Simulation summary

PBEsol predicts that the Va_Sn^{×} defect (site 1 of 2) in Sn3SiO8 (Cmmm) (24-atom simulation cell) (remark: doubtful: the moment doesn't fit the electron count, so bands are partly filled on this k-mesh) has a total magnetic moment per cell of 2.392 μB and a largest atomic spin magnetic moment of 0.595 μB.
r2SCAN+rVV10 gives the Va_Sr^{×} defect in Mg2SrSb2 (P-3m1) (30-atom cell, chemical potentials of the pure elements) (remark: doubtful: it includes the strain energy of another functional's geometry) a formation energy E_f of 4.88 eV.
PBE predicts that a neutral Cu vacancy in Ir2PtCuAl4 (Pm) (32-atom cell) has a density of states within about 0.4 eV of the Fermi energy of 0.458 states/eV per atom.
PBE gives the (10-10) surface of LaNiZn (P-62m) (6.3 Å film) a density of states within about 0.2 eV of the Fermi energy of 0.931 states/eV per atom.
LDA predicts that Na3InCo2O6 (C2/m) has an electron effective mass of 1.86 m_e.
PET-OMAD-S (machine-learned potential) gives Al3As2Bi (I-4m2) a ΔH_f of -0.21 eV atom⁻¹.
PBE gives the (11-20) face of CdHgSeTe (R3m) (6.8 Å thick) a mean nearest-neighbour distance of 2.699 Å, a film thickness t from the outermost nuclear positions of 5.126 Å and a shortest interatomic distance of 2.630 Å.
r2SCAN+rVV10 gives TaMoS2Te2 (P3m1) (remark: doubtful) a density of states within about 0.4 eV of the Fermi energy of 0.422 states/eV per atom.